[PBE+D3(BJ)] WMoSe4 (space group Cc), sheet, 1 layer: direction-averaged hole mass mh (harmonic mean) = 0.546 m_e